First-principles data

We ran RPBE on r²SCAN geometries on Pt dissolved in tungsten carbide (P$\bar{6}$m2) (rich limits set by the pure elements or spontaneous vacancies, ignoring other compounds) (remark: the same calculation in r2SCAN missed its lab check; this route is in doubt) and found that its equilibrium activation energy of diffusion by C vacancies, from its most stable site (W-rich) is 9.02 eV and its equilibrium activation energy of diffusion by C vacancies, from its most stable site (C-rich) is 10.24 eV.